| Formula | System | Functional | Remark | Energy change from the stoichiometric interface (relative to O2 at 0 K, uncorrected) [eV per O removed] |
|---|---|---|---|---|
| shorted metal-ferroelectric-metal structure of Pca2_1 HfO₂(111) with Ru(0001) as top and bottom electrodes | 6 cation planes thick, hcp Ru strained to fit the film, abrupt single-domain model, polarization counted from cubic fluorite, with 1/2 O removed for each outermost cation at its top interface, polarized toward the top interface | RPBE on r2SCAN+rVV10 geometries | not checked against measurements; includes any change in the interface's reconstruction | 3.10 |